Calculated properties

| Formula | System | Theory | Remark | Result |
|---|---|---|---|---|
| an adlayer of atomic Mo on Si-terminated tetragonal MoSi2(112) | 1.24 nm² cell | RPBE//rev-vdW-DF2 | not checked against measurements; the surface itself rearranges; at best metastable in rev-vdW-DF2; lies above a mixture of thinner and denser layers in rev-vdW-DF2 | mean formation energy per adsorbate under Mo-rich conditions (μ_Mo of the bulk solid) at 9.7 nm⁻² 0.53 eV |
| F2 adsorbed on Si(111)-(1×1)-H with monolayer H termination of the top Si atoms | coverage 0.87 per nm², reacted: split into 2 × F (on Si), 1 F-F bond opened | r²SCAN+rVV10 | - | shortest interfacial F-Si bond, adsorbate F to substrate Si 1.61 Å |
| Ge(110):H | reaction Si2H6(g) + H* → SiH3* + SiH4(g) (exchange with a surface group; the molecule's Si atom gives one of its own H atoms to the leaving group, and takes the surface's) at a surface Ge atom, A = 1.36 nm² per surface cell | transition-state theory on HSE06-D3(BJ)//r²SCAN+rVV10 | not checked against measurements | common logarithm of the barrier-crossing frequency per free site, in s⁻¹, from the gas at 1 Torr and 300 °C -9.4; common logarithm of the barrier-crossing frequency per free site, in s⁻¹, from the gas at 1 Torr and 400 °C -7.6; common logarithm of the barrier-crossing frequency per free site, in s⁻¹, from the gas at 1 Torr and 500 °C -6.2; log10 of the surface reaction rate constant in s⁻¹, starting from the adsorbed state, at 300 °C -2.1; log10 of the surface reaction rate constant in s⁻¹, starting from the adsorbed state, at 400 °C 0.1; log10 of the surface reaction rate constant in s⁻¹, starting from the adsorbed state, at 500 °C 1.8 |
| a-InGaZnO4 with OH coverage of 6.9 nm⁻² | surface Ga atom (bonded to 4 O, and to Cl of the adsorbate; 1.0 Å below the adsorbate-free surface's top heavy atom) beside the adsorbed product of the step O-H* + HfCl4 → O-HfCl3* + HCl, 0.86 nm⁻² coverage | r²SCAN on r²SCAN+rVV10 geometries | one small patch, and a learned potential made the glass; the surface is metastable, as it has a lower form; the product may have lower forms | Q_Bader of Ga (ground state) 1.90 e; Q_Bader of Ga (final state, incl. core-hole charge) 2.27 e |